DFT results

RPBE on r²SCAN+rVV10 geometries predicts that Co single atom on pristine 1T-phase ZrS2 monolayer, free-standing (remark: not checked against measurements; assumes that the spin changes freely) has a barrier to pass through the sheet from its deepest site of 2.08 eV.
HSE06 gives the K_i defect in zinc-blende GaSb (remark: a lower state may be missing; this method missed its lab check) a highest stable charge of 1 e and a lowest stable charge of 0.00 e.
r²SCAN+rVV10 predicts that Zn6 cluster on Cu(100) (lowest flat-lying form) has a shortest Zn-Zn distance within the cluster of 2.56 Å, a shortest distance to a surface Cu atom of 2.43 Å, a net Bader charge on the cluster of 0.60 e, a net Hirshfeld spin moment on the cluster of 0.0 μB and an adhesion energy against the free cluster frozen in this shape (positive if bound) of 10.57 eV.
HSE06 on r²SCAN+rVV10 geometries gives a perovskite cell of 8 PbTiO3 units with 4 of its titanium atoms replaced by zirconium (one quasi-random cell, stress-free) (remark: not checked against measurements) an energy relative to 0.5 perovskite PbTiO3 + 0.5 perovskite PbZrO3 of 73.0 meV per formula unit.
r²SCAN+rVV10//rev-vdW-DF2 predicts that *CHCHCH → *C2H2 + *CH on the Al-terminated (10-11) facet of Ni2Al3 (remark: not checked against measurements) has a reaction energy (each species adsorbed separately) of -0.83 eV.
RPBE//rev-vdW-DF2 predicts that the elementary step MoF6* → MoF5* + F* on the Si termination of tetragonal MoSi2(112) at 6.5 nm⁻² Cl precoverage (1.24 nm² cell) (remark: the surface itself rearranges; the layer rearranges into a higher form than its reference, and a lower one may exist; may include a further rebuilding of the surface; it binds differently on the clean surface; the clean surface's value is doubtful) has an energy of the transition state less that on the clean surface, both relative to the gas of 1.81 eV.
rev-vdW-DF2 with HSE06 band edges predicts that the Au_i defect in tetragonal PbTiO3 (with the pure elements as reservoirs) (remark: a lower state may be missing; not checked against measurements) has a formation energy with Fermi level in mid gap of 4.43 eV and a most stable charge with Fermi level in mid gap of 1 e.
rev-vdW-DF2//r²SCAN+rVV10 predicts that the etch step (*Ge)2(*GeF)GeF + HF(g) → (*Ge)2GeF2 + *GeHF (HF breaking the Ge-Ge dimer bond) on Ge(100)-(2×1), with one F on each dimer atom (1.28 nm² cell) (remark: r2SCAN+rVV10 missed its lab check on barriers) has an activation barrier (from the adsorbed state) of 1.17 eV.
rev-vdW-DF2 with spin-orbit coupling gives a heterobilayer with GaS on top of polar CuGaP2Se6 (√3×√3 on 1×1 cells, rotated by 30°, the polar layer strained to fit, the polar layer's dipole towards GaS, which lies on its side with the Cu) (remark: not checked against measurements) a calculated band gap of 0.82 eV.
r²SCAN+rVV10 predicts that a C atom (in CO; bonded to O, and to 3 Co of the surface) of the adsorbed product of the step Mo(CO)6 → Mo(CO)5* + CO* on adsorbate-free Co(0001) (coverage 1.19 per nm²) (remark: the product may have lower forms) has a bond length C-O of 1.18 Å, a shortest bond length C-Co (to the surface) of 1.95 Å, a longest bond length C-Co (to the surface) of 2.01 Å and a height above the adsorbate-free surface's top heavy atom of 1.5 Å.
RPBE//rev-vdW-DF2 predicts that the reaction Zr(MeCp)(CH3)* → Zr(CH3)* + (MeCp)* on Si-terminated ZrSi2(021) (axes c < a < b) (remark: no saddle was found on the path) has an energy of the proposed path's top above the adsorbed reactant of 1.66 eV.
PBEsol ΔSCF on r²SCAN+rVV10 geometries predicts that a C atom (in C2H5OSb; bonded to 3 H and C) of the adsorbed product of the step O-Sb(OEt)2* + H → O-Sb(OEt)* + EtOH (earlier: Sb(OEt)3 binds at O-H and loses OEt as EtOH) on α-cristobalite SiO2 (101) with silanol number αOH = 4.9 nm⁻² (single silanols) (coverage 0.61 per nm²) (remark: its lab check passed, but had no case like this; the product may have lower forms; less sure, as electrons probably drifted into a level that the hole pulls down) has a core-level C 1s binding energy (from the vacuum level of the adsorbate-free surface, calibrated to one measured line) of 290.01 eV.